DFT results

PBE predicts that Zr3Mo2AlN6 in #156 (+3% uniaxial strain along [0001]) has a density of states within about 0.4 eV of the Fermi level of 0.344 states/eV per atom.
PBE gives TiMoN2 in #187 a volume of 9.9 Å³ per atom.
PBE predicts that MgNi4S6 in #148 has a density of states within about 0.4 eV of the Fermi level of 0.589 states/eV per atom.
PET-MAD-S 1.6 (machine-learned potential) predicts that PtHg2 in #123 (-1.5% uniaxial strain along [110]) (remark: without LO-TO splitting) has a top optical phonon of 165 cm⁻¹.